Simulation summary

According to transition-state theory on r²SCAN+rVV10, one HF molecule in amorphous-phase GeSe₂ (at one cell's bottleneck, in a ring of 10 Ge and 10 Se atoms, centred 2.55 Å from the nearest atom of the undisturbed glass, closest contact H to Se 2.11 Å) (remark: not checked against measurements; a learned potential made the glass; uncertain by an order of magnitude or more; a real film may be far more permeable) has a log10 of that cell's dilute-gas permeability in mol/(m s Pa) at 200 °C of -15.0 and a log10 of that cell's dilute-gas permeability in mol/(m s Pa) at 400 °C of -14.9.
At the transition-state theory on r²SCAN+rVV10 level, one CO molecule in amorphous-phase GeS₂ (at one cell's bottleneck, centred 2.46 Å from the nearest atom of the undisturbed glass, closest contact O to S 3.00 Å) (remark: not checked against measurements; a learned potential made the glass; uncertain by an order of magnitude or more; a real film may be far more permeable) shows a log10 of that cell's dilute-gas permeability in mol/(m s Pa) at 25 °C of -21.6, a log10 of that cell's dilute-gas permeability in mol/(m s Pa) at 200 °C of -19.1 and a log10 of that cell's dilute-gas permeability in mol/(m s Pa) at 400 °C of -17.7.
According to transition-state theory on r²SCAN+rVV10, one CO molecule in amorphous TiSi2O6 (at one cell's bottleneck, in a ring of 1 Ti, 7 Si and 8 O atoms, centred 1.7 Å from the nearest atom of the undisturbed glass, closest contact O to O 2.58 Å) (remark: not checked against measurements; a learned potential made the glass; uncertain by an order of magnitude or more; a real film may be far more permeable) has a log10 of that cell's dilute-gas permeability in mol/(m s Pa) at 25 °C of -30.9, a log10 of that cell's dilute-gas permeability in mol/(m s Pa) at 200 °C of -25.3, a log10 of that cell's dilute-gas permeability in mol/(m s Pa) at 400 °C of -22.4 and a log10 of that cell's dilute-gas permeability in mol/(m s Pa) at 900 °C of -19.3.
At the transition-state theory on r²SCAN+rVV10 level, one Ar atom in amorphous-phase SnO₂ (at one cell's bottleneck, in a ring of 5 Sn and 5 O atoms, centred 1.59 Å from the nearest atom of the undisturbed glass, closest contact Ar to O 2.43 Å) (remark: not checked against measurements; a learned potential made the glass; bonds of the glass change; a lower path may be missing; uncertain by an order of magnitude or more; a real film may be far more permeable) shows a log10 of that cell's dilute-gas permeability in mol/(m s Pa) at 25 °C of -100.7, a log10 of that cell's dilute-gas permeability in mol/(m s Pa) at 200 °C of -68.8 and a log10 of that cell's dilute-gas permeability in mol/(m s Pa) at 400 °C of -52.6.